Calculated properties

[PET-OMat-S (machine-learned potential)] Mn5TiGe2 (P-4m2), at 12 GPa: V/N = 11.5 Å³/atom